Q: What does DFT-r2SCAN give for Co2Ni4Cu in R-3m, rhombohedral?
A: The D_calc is 9.23 g/cm3, the E_compound − E_competing phases is 31 meV per atom, the cohesive energy is 4.55 eV per atom and the electronic DOS g(EF) is 0.91 per eV per atom.